- hexagonal Cu2Mg3Ca [P6/mmm]: DFT-r2SCAN closest Mg–Cu contact distance 2.70 Å, closest Ca–Cu contact distance 3.37 Å
- MnFe2ZnC [P4/mmm]: DFT-r2SCAN closest Fe–C contact distance 1.90 Å, closest Mn–C contact distance 2.00 Å, closest Mn–Zn contact distance 2.69 Å
- monoclinic Ga2Zn8Ir [C2/m]: DFT-r2SCAN nearest-neighbour Zn–Zn distance 2.49 Å, closest Zn–Ga contact distance 2.55 Å, closest Ir–Zn contact distance 2.57 Å
- tetragonal TaTi2La2RbO10 [P4mm]: DFT-r2SCAN closest Ti–O contact distance 1.68 Å, closest Ta–O contact distance 1.77 Å, closest La–O contact distance 2.44 Å, closest Rb–O contact distance 3.05 Å
- hexagonal AlNi4As3 [P-6m2]: DFT-r2SCAN closest Ni–As contact distance 2.36 Å, closest Ni–Al contact distance 2.43 Å
- triclinic ordered KAsSe1.5S0.5 [P1]: r2SCAN+rVV10 closest As–S contact distance 2.18 Å, closest As–Se contact distance 2.37 Å, closest K–S contact distance 3.15 Å
- CrV3S6 [P-1]: DFT-r2SCAN closest V–S contact distance 2.35 Å, closest Cr–S contact distance 2.40 Å
- monoclinic C18H28N2O9 [C2]: r2SCAN+rVV10 closest H–O contact distance 0.97 Å, closest H–N contact distance 1.03 Å, closest C–H contact distance 1.08 Å, closest C–O contact distance 1.25 Å, nearest-neighbour C–C distance 1.39 Å
- triclinic Mo2W4V [P-1]: DFT-r2SCAN closest V–Mo contact distance 2.69 Å, closest V–W contact distance 2.70 Å, closest W–Mo contact distance 2.70 Å
- AlV2Se4 [Fd-3m]: DFT-r2SCAN closest Al–Se contact distance 2.40 Å, closest V–Se contact distance 2.59 Å
- monoclinic IrCuBiO6 [Pc]: r2SCAN+U closest Ir–O contact distance 1.89 Å, closest Cu–O contact distance 1.95 Å, closest Bi–O contact distance 2.10 Å
- C7H3KN2O6 [C2/c]: r2SCAN+rVV10 closest C–H contact distance 1.08 Å, closest O–N contact distance 1.22 Å, closest C–O contact distance 1.25 Å, nearest-neighbour C–C distance 1.39 Å, closest K–O contact distance 2.61 Å
- monoclinic Sn2ScNaCl8 [P2/m]: r2SCAN+rVV10 closest Sc–Cl contact distance 2.46 Å, closest Sn–Cl contact distance 2.69 Å, closest Na–Cl contact distance 2.73 Å
- triclinic C30H28N2O4 [P-1]: r2SCAN+rVV10 closest C–H contact distance 1.08 Å, closest C–O contact distance 1.21 Å, nearest-neighbour C–C distance 1.38 Å, closest C–N contact distance 1.40 Å
- NaCoHP2O7 [P1]: r2SCAN+U closest H–O contact distance 1.05 Å, closest P–O contact distance 1.50 Å, closest Co–O contact distance 2.05 Å, closest Na–O contact distance 2.34 Å
- triclinic Cr3Cu3Li4Te2O16 [P1]: r2SCAN+U closest Li–O contact distance 1.80 Å, closest Cr–O contact distance 1.84 Å, closest Cu–O contact distance 1.89 Å, closest Te–O contact distance 1.90 Å
- Pb4SeBr6 [Imm2]: r2SCAN+rVV10 closest Pb–Se contact distance 2.81 Å, closest Pb–Br contact distance 3.03 Å
- CaYMgZn [P4mm]: DFT-r2SCAN closest Y–Zn contact distance 3.05 Å, closest Ca–Zn contact distance 3.21 Å, closest Y–Mg contact distance 3.32 Å
- NH4N2SO2F5 [P21/m]: r2SCAN+rVV10 closest N–H contact distance 1.02 Å, closest N–O contact distance 1.24 Å, nearest-neighbour N–N distance 1.31 Å, closest S–F contact distance 1.59 Å
- rhombohedral Ra2RbAtO6 [R-3]: DFT-r2SCAN closest At–O contact distance 2.00 Å, closest Rb–O contact distance 2.69 Å, closest Ra–O contact distance 2.79 Å
- orthorhombic RuLi2H6 [Immm]: DFT-r2SCAN closest Ru–H contact distance 1.68 Å, closest Li–H contact distance 1.97 Å
- monoclinic Sn2BiAgSe4 [P2/m]: r2SCAN+rVV10 closest Ag–Se contact distance 2.83 Å, closest Sn–Se contact distance 2.92 Å, closest Bi–Se contact distance 2.93 Å
- hexagonal Al3RhGd2 [P63/mmc]: DFT-r2SCAN closest Rh–Al contact distance 2.67 Å, closest Gd–Al contact distance 3.13 Å
- trigonal Zn2Pt2LaCa [P-3m1]: DFT-r2SCAN closest Pt–Zn contact distance 2.55 Å, closest Ca–Zn contact distance 3.10 Å, closest La–Pt contact distance 3.18 Å
- Na3Si17 [Fd-3m]: DFT-r2SCAN nearest-neighbour Si–Si distance 2.36 Å, closest Na–Si contact distance 3.19 Å
- monoclinic GaIn11Ba [C2/m]: DFT-r2SCAN closest In–Ga contact distance 2.97 Å, nearest-neighbour In–In distance 3.05 Å, closest Ba–In contact distance 3.79 Å
- Co3Ni12Ir [P4/mmm]: DFT-r2SCAN closest Co–Ni contact distance 2.45 Å, nearest-neighbour Ni–Ni distance 2.45 Å, closest Ni–Ir contact distance 2.52 Å
- triclinic Yb2Cu3Te4O12Cl4 [P-1]: r2SCAN+U+rVV10 closest Te–O contact distance 1.89 Å, closest Cu–O contact distance 1.93 Å, closest Yb–O contact distance 2.25 Å, closest Cu–Cl contact distance 2.27 Å
- triclinic Am2(C2O4)3·6H2O [P-1]: r2SCAN+rVV10 closest H–O contact distance 0.97 Å, closest C–O contact distance 1.24 Å, closest Am–O contact distance 2.42 Å
- monoclinic Sr3AsN [P21/m]: r2SCAN+rVV10 closest Sr–N contact distance 2.39 Å, closest Sr–As contact distance 3.16 Å
- rhombohedral NpY3Rb3O8 [R-3m]: DFT-r2SCAN closest Np–O contact distance 2.25 Å, closest Y–O contact distance 2.30 Å, closest Rb–O contact distance 2.96 Å
- tetragonal PtTiHf2 [P4/mmm]: DFT-r2SCAN closest Hf–Pt contact distance 2.88 Å, closest Hf–Ti contact distance 2.93 Å